Computed values

At the r²SCAN+D4 level, BiAs (R3) shows an enthalpy of formation of 0.04 eV atom⁻¹.
At the r2SCAN meta-GGA level, Se6S (#5) shows an enthalpy of formation of 0.01 eV atom⁻¹.
At the r2SCAN meta-GGA level, Nb5Ga23BePO48 (#1) shows an enthalpy of formation of -2.22 eV atom⁻¹.
At the r²SCAN+U level, Mn7CoSr8Se8O48 (#149) shows an enthalpy of formation of -1.79 eV atom⁻¹.
At the HSE06 hybrid DFT level, CaSr5Si2O10 (#124) shows an enthalpy of formation of -3.00 eV atom⁻¹.
According to r2SCAN meta-GGA, Nb9Ru7O32 (#42) has an enthalpy of formation of -2.22 eV atom⁻¹.
According to r²SCAN+rVV10, β-HgS has an enthalpy of formation of -0.20 eV atom⁻¹. As measured, it has a formation enthalpy of -53.6 kJ/mol (black, cubic).
At the r2SCAN meta-GGA level, Ge2MoN4 (#187) shows an enthalpy of formation of -0.34 eV atom⁻¹.
According to r²SCAN+rVV10, InSe3 (#1) has an enthalpy of formation of -0.36 eV atom⁻¹.
According to r2SCAN meta-GGA, Ba4NiO5 (I4/m) has an enthalpy of formation of -2.23 eV atom⁻¹.
At the r2SCAN meta-GGA level, Al11ZnTi4 (#99) shows an enthalpy of formation of -0.42 eV atom⁻¹.
According to r²SCAN+rVV10, HfZnCs2S4 (#15) has an enthalpy of formation of -1.50 eV atom⁻¹.